DFT results

At the r2SCAN meta-GGA level, AlOsRu6Ti6 in No. 12 shows a heat of formation of -0.85 eV/atom.

According to r2SCAN meta-GGA, Gd4La2O9 in No. 12 (remark: the magnetic order is undecided) has a largest site-resolved magnetic moment of 6.86 μ_B, a saturation magnetization of 0.00 T and an energy of the lowest non-ferromagnetic order relative to the ferromagnetic state of -4 meV per magnetic atom.

At the r2SCAN meta-GGA level, the (230) face of Al2CuPN4 in No. 31 shows a surface formation energy of 1.97 J m-2.

According to r2SCAN meta-GGA, Sc5Ca2As5S2 in No. 139 has a bulk elastic modulus of 81 GPa.

At the r2SCAN meta-GGA level, Al2Ni20VB6 in No. 216 shows a magnetization M of 0.00 μB per atom.

According to r2SCAN meta-GGA, the (01-1) face of PbCd15Ge8Si8P32 in No. 1 has a surface formation energy of 0.68 J m-2.

According to HSE06 hybrid DFT, LuAlB2O6 in No. 148 has a theoretical electronic band gap of 7.78 eV.

At the r2SCAN+rVV10 level, the (211) surface of Ga2SbAs in I-42d shows a surface formation energy of 0.82 J m-2.

At the HSE06 hybrid DFT level, SbB3O6 in No. 155 shows a heat of formation of -2.17 eV/atom.

According to r2SCAN meta-GGA, FeMgSr2Si4O12 in No. 79 (remark: the magnetic order is undecided) has a largest site-resolved magnetic moment of 3.39 μ_B, a saturation magnetization of 0.17 T and an energy of the lowest non-ferromagnetic order relative to the ferromagnetic state of 0.0 meV per magnetic atom.

According to r2SCAN+U+rVV10, NiBF5 in No. 82 has a modulus of rigidity of 22 GPa and a Young's modulus E of 52 GPa.

According to r2SCAN+rVV10, Sc4CsB6O2 in No. 166 has a mass density of 4.45 g/cm^3, an energy above the convex hull of competing phases of 113 meV atom⁻¹, a cohesive energy (E_coh) of 6.17 eV/atom and a total DOS at the Fermi energy of 0.17 per eV per atom.

At the r2SCAN meta-GGA level, copper barium tin sulfide (BaCu2SnS4) in No. 152 (elements: metals) (remark: another defect is cheaper) shows a minimum swap energy ΔE_swap over pairs of unlike atoms of 1.83 eV.

According to r2SCAN+U, AuMn2LaTe2O12 in No. 2 has a mass density of 6.38 g/cm^3 and an energy above the convex hull of competing phases of 24 meV atom⁻¹.

According to r2SCAN+rVV10, ikunolite (Bi4S3) in No. 166 has a bulk elastic modulus of 37 GPa.

At the an independent-particle absorption spectrum (r2SCAN, shifted to HSE06's gap) level, Ga4Gd12O23 in No. 6 (gap: HSE06, wavelength: 589, thickness: 500) shows a theoretical energy of the absorption threshold above the fundamental gap of 0.22 eV, a RI at 589 nm of 2.09 and a birefringence value (Δn) at λ = 589 nm of 0.030.

At the HSE06, as a correction to r2SCAN level, the (1-12) face of AlGaYGdO6 in No. 2 (against: GaN) shows an ionisation potential at the HSE06 level of 7.94 eV and an electron affinity χ calculated with HSE06 of 1.09 eV.

According to r2SCAN meta-GGA, Cu4MgSc in No. 216 has a mean atomic volume of 14.3 Å3/atom.

At the r2SCAN meta-GGA level, CrNa3Ge12Te16 in No. 160 shows a heat of formation of -0.21 eV/atom.

According to r2SCAN meta-GGA, the (010) face of MnCu2GeSe4 in No. 31 has an ionization energy of 5.14 eV.

At the r2SCAN+rVV10 level, Sn2MgAg2Cl8 in No. 34 shows a modulus of rigidity of 6 GPa and a Young's modulus E of 15 GPa.

At the HSEsol level, ScNbN2 in P63/mmc shows a magnetization M of 0.00 μB per atom.

According to r2SCAN meta-GGA, the (130) face of GaBeSiN3 in No. 21 (remark: may be polar) has a surface formation energy of 2.80 J m-2.

At the r2SCAN+rVV10 level, ThY2KSb2Te2 in No. 194 shows a mean atomic volume of 32.8 Å3/atom.

At the GGA-PBEsol level, Ti2Ir2PtZn in C2/m shows a mean atomic volume of 14.4 Å3/atom.

At the r2SCAN meta-GGA level, the (10-11) face of IrNaS2 in No. 164 shows a surface formation energy of 0.89 J m-2.

At the r2SCAN meta-GGA level, the (0001) face of GaPtLi2 in No. 194 shows a WF of 2.85 eV.

According to r2SCAN meta-GGA, an interstitial He atom in GaRh3As in No. 129 (remark: in a cell of 20 atoms) has a He binding energy (one added atom) of -1.63 eV and a volume occupied by a single inserted He atom of 3.4 Å^3.

According to HSE06 hybrid DFT, Zn2PI in I-42d has a magnetization M of 0.00 μB per atom.

According to r2SCAN+rVV10, PrAgTe2 in P-421m (remark: 4f moments left out) has a magnetization M of 0.00 μB per atom.

At the r2SCAN+rVV10 level, Pt2BiSb in Pmmn shows a mean atomic volume of 21.7 Å3/atom.

According to r2SCAN+rVV10, zircon-type LuVO4 in I41/amd has a heat of formation of -3.29 eV/atom.